clean (111) surface of rhodium, surface Rh atom (bonded to H and 9 Rh, and to C of the adsorbate; 0.1 Å above the adsorbate-free surface's top heavy atom) beside the adsorbed product of the step OMe* → O* + CH3* (earlier: OMe is adsorbed alone), coverage 1.01 per nm² by PBEsol ΔSCF on r2SCAN+rVV10 geometries (remark: the product may have lower forms) => binding energy of the Rh 3d5/2 photoemission line (zero at the Fermi level, calibrated using one measured line) 306.92 eV, rhodium 3d5/2 core-electron binding energy shift (ΔCEBE) from the same level in the substrate -0.30 eV